DFT results

* Si(100)-(2×1) slab with one OH at the same end of every dimer in a row and one H at the opposite end, reacted AlMe3 (split into C2H7AlO (with OH from the slab, on O) and CH3 (on Si)), areal coverage of 0.85 per square nanometer: r2SCAN on r2SCAN+rVV10 geometries (remark: other products may be lower) vacuum level (VL) shift due to the adsorbate, referenced to the adsorbate-free surface 0.17 eV
* hydroxylated monoclinic ZrO2(-111), with 4.5 bridging OH per nm², intact adsorbed pyridine, coverage 0.75 per nm²: r2SCAN on r2SCAN+rVV10 geometries vacuum level (VL) shift due to the adsorbate, referenced to the adsorbate-free surface -0.75 eV
* Cu2O(111) (clean surface), reacted HCl (split into Cl (on Cu) and H (on O)), areal coverage of 0.81 per square nanometer: r2SCAN on r2SCAN+rVV10 geometries (remark: another termination may be more stable; the surface is metastable, as it has a lower form; includes a rearrangement of the slab; other products may be lower) vacuum level (VL) shift due to the adsorbate, referenced to the adsorbate-free surface 0.09 eV
* a-SiO2 (4.1 OH/nm²), adsorbed product of the step O-H* + O-Hf(NEt2)3* → (O)2Hf(NEt2)2* + HNEt2 (earlier: Hf(NEt2)4 binds at O-H and loses NEt2 as HNEt2), areal coverage of 0.69 per square nanometer: r2SCAN on r2SCAN+rVV10 geometries (remark: one small patch, and a learned potential made the glass; the surface is metastable, as it has a lower form; the product may have lower forms) vacuum level (VL) shift due to the adsorbate, referenced to the adsorbate-free surface -0.28 eV
* a-Al2O3 (7.2 OH/nm²), reacted InMe3 (split into C2H6In (on O) and CH3 (on Al)), areal coverage of 0.90 per square nanometer: r2SCAN on r2SCAN+rVV10 geometries (remark: one small patch, and a learned potential made the glass; the surface is metastable, as it has a lower form; other products may be lower) vacuum level (VL) shift due to the adsorbate, referenced to the adsorbate-free surface -0.06 eV
* hydroxylated monoclinic HfO2 (-111) facet with 2.3 terminal OH and 2.3 μ-OH groups per nm², reacted HF (split into F (on Hf) and H (on O)), areal coverage of 0.76 per square nanometer: r2SCAN on r2SCAN+rVV10 geometries (remark: other products may be lower) vacuum level (VL) shift due to the adsorbate, referenced to the adsorbate-free surface -0.10 eV
* pristine β-Si3N4(0001), reacted WF6 (split into F4W (on N and Si) and 2 × F (on Si)), areal coverage of 0.67 per square nanometer: r2SCAN on r2SCAN+rVV10 geometries (remark: the surface is metastable, as it has a lower form; other products may be lower) vacuum level (VL) shift due to the adsorbate, referenced to the adsorbate-free surface -0.29 eV
* bare AlN(10-10), intact adsorbed H2O2, coverage 1.08 per nm²: r2SCAN on r2SCAN+rVV10 geometries (remark: at best metastable, as a reacted form is lower) vacuum level (VL) shift due to the adsorbate, referenced to the adsorbate-free surface -0.13 eV
* (001)-oriented anatase TiO2 after surface hydroxylation (4.7 × 10¹⁴ terminal OH groups/cm²), adsorbed product of the step O-Ti(OiPr)3* + O3 → O-Ti(OiPr)2(OCMe2-OOOH)* (earlier: Ti(OiPr)4 binds at O-H and loses OiPr as iPrOH), areal coverage of 0.78 per square nanometer: r2SCAN on r2SCAN+rVV10 geometries (remark: the real surface's full reconstruction is left out; the product may have lower forms) vacuum level (VL) shift due to the adsorbate, referenced to the adsorbate-free surface -0.51 eV
* clean amorphous InGaZnO4 surface, intact adsorbed C2H4, areal coverage of 0.86 per square nanometer: r2SCAN on r2SCAN+rVV10 geometries (remark: one small patch, and a learned potential made the glass; a bond of the surface opens) vacuum level (VL) shift due to the adsorbate, referenced to the adsorbate-free surface -0.21 eV
* (110)-oriented GaAs whose outermost Ga atoms each carry one OH and whose outermost As atoms each carry one H, adsorbed product of the step O-H* + HfCl4 → O-HfCl3* + HCl, areal coverage of 0.74 per square nanometer: r2SCAN on r2SCAN+rVV10 geometries (remark: the surface is metastable, as it has a lower form; the product may have lower forms) vacuum level (VL) shift due to the adsorbate, referenced to the adsorbate-free surface 0.81 eV